{"formula": "LiMn₂Pd₃", "sg": "I4₁/amd, No. 141", "xc": "r²SCAN", "max. atomic moment [μ_B]": 4.16, "μ0M [T]": 0.00, "modulus of the electron spin polarization P(EF) [%]": 0.00, "energy of the lowest non-ferromagnetic order relative to the ferromagnetic state [meV per magnetic atom]": -104}
{"formula": "LaF (lanthanum monofluoride)", "sg": "P3̄m1, No. 164", "xc": "r²SCAN", "mean atomic volume [Å^3/atom]": 23.5}
{"formula": "Sc₃VC₄", "sg": "Immm, No. 71", "xc": "r²SCAN", "max. atomic moment [μ_B]": 0.99, "μ0M [T]": 0.00, "modulus of the electron spin polarization P(EF) [%]": 0.00, "energy of the lowest non-ferromagnetic order relative to the ferromagnetic state [meV per magnetic atom]": -51}
{"formula": "Ag₃RuCl₆", "sg": "P6₃/m, No. 176", "xc": "r2SCAN+rVV10", "E_f [eV per atom]": -0.71}
{"formula": "Mn₂Co₃Ge", "sg": "R3̄m, No. 166", "xc": "r²SCAN", "modulus of rigidity [GPa]": 76, "modulus of elasticity [GPa]": 194}
{"formula": "CrHf31N16", "sg": "Pm", "case": "double counting: following, bands: pbesol, kelvin: 600", "xc": "PBEsol+DMFT at 600 K, paramagnetic", "calculated paramagnetic-phase band gap from dynamical mean-field theory [eV]": 0.0, "mass enhancement m*/m from DFT+DMFT": 1.17, "γ per formula unit (DMFT) [mJ/(mol K²)]": 49.5, "DMFT persistent local moment [μ_B]": 1.49, "instantaneous local moment (DFT+DMFT) [μ_B]": 2.63}
{"formula": "Ag₂MgSiSe₄", "sg": "I4̄, No. 82", "xc": "HSEsol", "E_f [eV per atom]": -0.63}
{"formula": "PdGeAs₂", "sg": "Pbcn, No. 60", "case": "spin polarisation off", "xc": "r2SCAN+rVV10", "mean atomic volume [Å^3/atom]": 19.0}
{"formula": "Ga₂O(CN₂)₂", "sg": "Cmc2₁, No. 36", "xc": "r2SCAN+rVV10", "mean atomic volume [Å^3/atom]": 16.2}
{"formula": "TiFe₄ZnSi₂", "sg": "P4/mmm, No. 123", "xc": "r²SCAN", "bulk modulus K [GPa]": 153}
{"formula": "VTe₂ (vanadium ditelluride)", "sg": "Pa3̄, No. 205", "xc": "r2SCAN+rVV10", "theoretical density [g/cm³]": 6.60, "cohesive energy Ec [eV per atom]": 3.86}
{"formula": "Mn₂WO₇", "sg": "P2₁/c, No. 14", "xc": "r2SCAN+U+rVV10", "calculated lowest direct bandgap [eV]": 1.55}
{"formula": "Li₃Mg₆Sb₃N₂", "sg": "P3̄m1, No. 164", "xc": "HSE06", "calculated VBM–CBM gap [eV]": 0.00}
{"formula": "Mn₆SiB₂", "sg": "P6̄, No. 174", "xc": "r²SCAN", "theoretical density [g/cm³]": 6.72, "signed distance to the hull of all other phases (positive above) [meV/atom]": 86, "cohesive energy Ec [eV per atom]": 4.30, "total DOS at the Fermi energy [per eV per atom]": 0.45}
{"formula": "Sc₃O₄", "sg": "C2/c, No. 15", "xc": "r²SCAN", "mean atomic volume [Å^3/atom]": 12.5}
{"formula": "CsLiFe₂Se₄", "sg": "Pma2, No. 28", "xc": "r²SCAN", "E_f [eV per atom]": -0.82}
{"formula": "In₂SiO₃", "sg": "Cmc2₁, No. 36", "xc": "r²SCAN", "mean atomic volume [Å^3/atom]": 16.5}
{"formula": "Mn13Pd7Si", "sg": "Imm2", "xc": "r²SCAN", "remark": "the magnetic order is undecided", "magnetic moment [Bohr magnetons per atom]": 0.19}
{"formula": "Fe₃O₄ (ferroferric oxide)", "sg": "Imma, No. 74", "case": "double counting: following, bands: pbesol, kelvin: 600", "xc": "PBEsol+DMFT at 600 K, paramagnetic", "largest screened local moment along one axis from paramagnetic DMFT [μ_B]": 4.80}
{"formula": "AgGaS₂ (silver thiogallate)", "sg": "Fd3̄m, No. 227", "case": "(210) face", "xc": "r²SCAN", "surface energy [J/m2]": 0.23}
{"formula": "MoIrAl₃", "sg": "Pm3̄m, No. 221", "xc": "r²SCAN", "E_f [eV per atom]": -0.51}
{"formula": "Lu3TlC", "sg": "Pm-3m", "xc": "r²SCAN", "modulus of rigidity [GPa]": 82, "modulus of elasticity [GPa]": 191}
{"formula": "Hf₃In₂Ga", "sg": "P4/mmm, No. 123", "xc": "PET-MAD, harmonic, on a structure that the potential relaxed and DFT didn't", "lowest Γ-point optical phonon frequency from a machine-learned potential (negative if imaginary) [1/cm]": 55, "ω_max(Γ) (MLIP, no LO-TO splitting) [1/cm]": 194, "lowest vibrational wavenumber among modes that double the unit cell (machine-learned force field, negative when imaginary) [1/cm]": 26, "largest imaginary phonon frequency from a machine-learning potential (given as negative, 0 if none) [1/cm]": 0, "MLIP maximum phonon frequency [1/cm]": 197, "first moment of the normalised phonon DOS from a machine-learned potential [1/cm]": 117}
{"formula": "Au (gold)", "case": "(331) face", "xc": "r²SCAN", "surface energy [J/m2]": 1.00, "experiment": "Au (fcc, Fm-3m): mean surface energy = 1.4 J/m² (solid surface tension)"}